DFT-PBE gives perovskite-type BRh3Y a G-modulus of 86.1 GPa and a modulus of elasticity of 223 GPa. DFT-PBE predicts that CrV2O3 in P4/mmm has a G-modulus of 148 GPa and a modulus of elasticity of 369 GPa. r2SCAN+rVV10 gives beta-Na2S2 in P63/mmc a G-modulus of 18 GPa and a modulus of elasticity of 44 GPa. DFT-r2SCAN predicts that As2HgLi2Na2 in No. 194 (without spin polarization) has a G-modulus of 10 GPa and a modulus of elasticity of 27 GPa. DFT-r2SCAN predicts that B4LuMn in No. 65 has a G-modulus of 205.5 GPa and a modulus of elasticity of 463 GPa. DFT-r2SCAN gives Co2FeHf in No. 225 a G-modulus of 81 GPa and a modulus of elasticity of 209 GPa. r2SCAN+rVV10 gives HgSe4SnTl2 in No. 21 a G-modulus of 13 GPa and a modulus of elasticity of 36 GPa. DFT-r2SCAN gives AuIn3Pt2Sc3 in No. 189 a G-modulus of 49 GPa and a modulus of elasticity of 129 GPa. DFT-r2SCAN gives europium iron arsenide in No. 139 a G-modulus of 33.8 GPa and a modulus of elasticity of 86 GPa. DFT-r2SCAN gives B2TiW in No. 38 a G-modulus of 240 GPa and a modulus of elasticity of 565 GPa. DFT-r2SCAN gives O4PbZr in No. 88 a G-modulus of 42 GPa and a modulus of elasticity of 116 GPa. r2SCAN+rVV10 gives AsCa in No. 189 a G-modulus of 33 GPa and a modulus of elasticity of 82 GPa. r2SCAN+rVV10 gives ClLi4N in No. 166 a G-modulus of 34 GPa and a modulus of elasticity of 81 GPa. DFT-r2SCAN predicts that AlMn3Ni4 in No. 123 has a G-modulus of 77 GPa and a modulus of elasticity of 199 GPa. DFT-r2SCAN gives Hf4B2O in R-3m a G-modulus of 107 GPa and a modulus of elasticity of 269 GPa. r2SCAN+rVV10 gives BeLiN in No. 62 a G-modulus of 72 GPa and a modulus of elasticity of 175 GPa.